First-principles data

At the GGA-PBE level, Al3 Ga1 In2 N6 (No. 8) (+1.5% equibiaxial strain in (001)) shows an E_strain of 5.034 meV/atom and an average in-plane stress (σxx + σyy)/2 (tensile > 0) of 4.295 GPa.